Computed values

C15 Be2Ta by GGA-PBEsol → density of states within about 0.4 eV of the Fermi level 0.653 states/eV per atom
CHfNTa (space group R3m, No. 160) by GGA-PBE → density of states within about 0.4 eV of the Fermi level 0.284 states/eV per atom
Co6MoTa (space group P-6m2, No. 187), nickel replacing cobalt (site 2 of 2), site fraction 1/18 by r²SCAN → density of states within about 0.4 eV of the Fermi level 0.629 states/eV per atom, spin polarisation near the Fermi level -12.17 %, net spin moment of the cell 7.902 μB, largest spin moment on one atom 0.778 μB
Ag3Cd3Sn2 (space group Pmm2, No. 25), gallium replacing tin (12-fold site), with 25% gallium by rSCAN → density of states within about 0.4 eV of the Fermi level 0.303 states/eV per atom
spinel Fe2MnO4 by GGA-PBEsol (remark: not the ground state) → density of states within about 0.4 eV of the Fermi level 0.744 states/eV per atom, spin polarisation near the Fermi level -70.60 %, largest spin moment on one atom 3.975 μB; vs lab value: ordered moment 4.6 μB (spinel, for Mn, 4.2 K, tetrahedral A site, neutron diffraction)
C5GeSi6 (space group Pmm2, No. 25), indium replacing silicon (site 3 of 4), site fraction 1/24 by WC → density of states within about 0.4 eV of the Fermi level 0.055 states/eV per atom
B2 AlCo (space group Pm-3m) by GGA-PBE (remark: doubtful) → density of states within about 0.4 eV of the Fermi level 0.444 states/eV per atom, Drude plasma energy (mean over directions) 3.921 eV, resistivity times mean free path, ρλ (mean over directions) 17.52 10⁻¹⁶ Ω m²
C2GeSi2Sn (space group P3m1, No. 156) by r²SCAN → density of states within about 0.4 eV of the Fermi level 0.089 states/eV per atom
W4MoN5 (space group P-6m2) by r²SCAN → density of states within about 0.4 eV of the Fermi level 0.533 states/eV per atom
MoSe4V (space group P-6m2, No. 187), chromium replacing molybdenum, site fraction 1/4 by PBE+D3(BJ) → density of states within about 0.4 eV of the Fermi level 0.303 states/eV per atom, spin polarisation near the Fermi level -18.90 %, net spin moment of the cell 3.409 μB, largest spin moment on one atom 0.832 μB
Ge2Sn (space group P3m1, No. 156) by revTPSS (remark: doubtful) → density of states within about 0.4 eV of the Fermi level 0.093 states/eV per atom
AuIrMo6 (space group Pm-3, No. 200), indium replacing gold, site fraction 1/4 by GGA-PBE (remark: doubtful: the average over energy may be far from the value at the Fermi level itself, and can even change the other way) → density of states within about 0.4 eV of the Fermi level 1.006 states/eV per atom